{"formula": "GeSi5", "sg": "P-3m1", "case": "+2% uniaxial strain along [0001], other dimensions held", "xc": "DFT (PBEsol)", "ΔE vs. the undeformed cell [meV/atom]": 4.628, "axial stress under uniaxial loading (tensile positive) [GPa]": 3.584}
{"formula": "AtIBr2", "sg": "Cmc21", "xc": "HSE06+D3", "remark": "doubtful: it relaxed to a cell whose proportions differ from the given one's by over 8%", "computed lowest direct bandgap [eV]": 2.753, "reciprocal of the direction-averaged inverse hole effective mass [m0]": 2.870}
{"formula": "CsLiSn4Cl10", "sg": "I422", "xc": "rev-vdW-DF2", "conduction-band effective mass [m0]": 0.61}
{"formula": "Sc-Al compound Sc2Al", "sg": "P63/mmc", "case": "under biaxial strain of +1% in the (10-10) plane, other dimensions fixed", "xc": "DFT (PBEsol)", "mean density of states in a window of roughly ±0.2 eV centred on EF [states/eV per atom]": 1.326, "ΔE vs. the undeformed cell [meV/atom]": 2.097, "average in-plane stress (σxx + σyy)/2 (tensile > 0) [GPa]": 1.661}
{"formula": "LiPAsN", "sg": "I212121", "xc": "DFT (PBEsol)", "conduction-band effective mass [m0]": 0.39}
{"formula": "UCu2P2O10", "sg": "C2/m", "xc": "PBEsol+U", "computed VBM–CBM gap [eV]": 1.6}
{"formula": "Sr2Ni4CuSb3", "sg": "P-4m2", "xc": "DFT (PBEsol)", "mean density of states in a window of roughly ±0.2 eV centred on EF [states/eV per atom]": 0.558}
{"formula": "Mg3MnO4 (magnesium manganese oxide)", "sg": "Pmmm", "case": "+1.6% isotropic strain within the (010) plane", "xc": "DFT (PBEsol)", "unit-cell edge length a [Å]": 3.048, "cell parameter along the b axis [Å]": 4.206, "c-axis lattice parameter [Å]": 6.149, "crystallographic density Dx [g/cm^3]": 4.041, "average nearest-neighbor distance [Å]": 2.104, "shortest Mn–neighbor distance in the first coordination shell [Å]": 2.103}
{"formula": "Fe-Mn-Pd-Ni compound Fe4MnPd2Ni", "sg": "P4/mmm", "xc": "DFT (r2SCAN)", "magnetization M [Bohr magnetons per atom]": 2.1}
{"formula": "CsMnC3N3", "sg": "Fm-3m", "case": "uniaxial strain ∥ [111]: -2.25%", "xc": "OFR2", "magnetization M [Bohr magnetons per atom]": 0.1}
{"formula": "Rh-Ir-Pt compound Rh6IrPt", "sg": "P4/mmm", "xc": "LDA (VWN)", "mean density of states in a window of roughly ±0.2 eV centred on EF [states/eV per atom]": 1.290}
{"formula": "CaSiS3", "sg": "Pm-3m", "xc": "DFT (r2SCAN)", "bulk modulus [GPa]": 78}
{"formula": "Mn2Hf2CSi2", "sg": "I4/mmm", "case": "no spin", "xc": "DFT (r2SCAN)", "volume [Å^3/atom]": 14}
{"formula": "β-As2Te3", "sg": "R-3m", "case": "+2.4% uniaxial strain along [0001], other dimensions held", "xc": "HSE06+D3", "computed VBM–CBM gap [eV]": 0.5, "experiment": "unstrained As2Te3 (monoclinic, C2/m): band gap 1.0 eV (0 K)"}
{"formula": "Sn4BiAs2 (tin bismuth arsenide)", "sg": "P1", "xc": "DFT (PBEsol)", "volume [Å^3/atom]": 30}
{"formula": "uranous-uranic oxide", "sg": "P-62m", "case": "P-62m starting geometry", "xc": "MACE-MPA-0 (machine-learned potential)", "E_f [eV per atom]": -3.4, "experiment": "U3O8 (Amm2): formation enthalpy -3535 kJ/mol (298 K)"}
{"formula": "Cu2CdSnO4 (copper cadmium tin oxide)", "sg": "Imm2", "xc": "SevenNet-0 (machine-learned potential)", "remark": "not the ground state", "E_f [eV per atom]": -0.8}
{"formula": "InB5P3As3", "sg": "Cm", "case": "+3% shear, axes [100] and [010]", "xc": "DFT (r2SCAN)", "average nearest-neighbor distance [Å]": 2.043, "shortest As–neighbor distance in the first coordination shell [Å]": 2.010, "longest As bond length in the first coordination shell [Å]": 2.498}
{"formula": "ordered Hf0.25Zr0.75Se3", "sg": "Cm", "case": "uniaxial strain ∥ [010]: -1.5%", "xc": "HSE06+D3", "volume [Å^3/atom]": 24}
{"formula": "Eu-Hg compound EuHg", "sg": "R-3m", "xc": "DFT (PBEsol)", "computed VBM–CBM gap [eV]": 0.0}
{"formula": "Co2B3 (cobalt boride)", "sg": "P63/mmc", "xc": "HSE03", "computed VBM–CBM gap [eV]": 0.0}
{"formula": "LiZr4TiGe4 (lithium zirconium titanium germanide)", "sg": "P4/m", "xc": "DFT (r2SCAN)", "elastic constant C33 [GPa]": 211.5, "elastic constant C44 [GPa]": 111.1, "Poisson's ratio (Voigt–Reuss–Hill average)": 0.215, "isotropic aggregate VP [km s⁻¹]": 6.030, "shear sound speed (polycrystalline) [km s⁻¹]": 3.634, "Debye temperature from elastic constants [K]": 453.0}
{"formula": "Ca2RuBiO6 (calcium ruthenium bismuth oxide)", "sg": "C2/m", "xc": "hybrid DFT (HSE06)", "remark": "doubtful: it includes the strain energy of another functional's geometry", "E_f [eV per atom]": -1.9}
{"formula": "Ba-Mg-Ag compound BaMg2Ag3", "sg": "P4/mmm", "xc": "PET-OMat-S (machine-learned potential)", "remark": "without LO-TO splitting", "highest-frequency Γ mode without LO–TO splitting [cm⁻¹]": 217}